Computed values

Q: What does r2SCAN give for Sn2Ag2Mg2Ba (space group R-3m)?
A: The reflectance (450 nm) is 51 %, the reflectance (550 nm) is 47 %, the reflectance (633 nm) is 45 % and the reflectance (650 nm) is 45 %.

Q: What does r2SCAN give for Ni3YB2 (space group P6/mmm)?
A: The reflectance (450 nm) is 37 %, the reflectance (550 nm) is 52 %, the reflectance (633 nm) is 59 % and the reflectance (650 nm) is 59 %.